Task: estimate the r2SCANh+SOC result for AsBi2Na3Sr3Zn3 in Imm2.
Answer: NaSrZnBi–NaSrZnAs mixing energy (F-43m endmembers as reference) -6.809 meV/atom